Computed values

[r2SCAN+rVV10//rev-vdW-DF2] MoCp2Cl2 adsorbed on Mo(110) precovered with 11.4 H per nm², supercell area of 1.75 nm² (remark: the same calculation in rev-vdW-DF2 missed its lab check on clean surfaces; an adsorbed state may be short-lived; it may split as it lands; it binds differently on the clean surface): ΔE_ads relative to the clean surface (positive = weaker adsorption) = 1.08 eV